Calculations on HIrS2 (P3m1) with HSE yield a calculated band gap of 2.67 eV.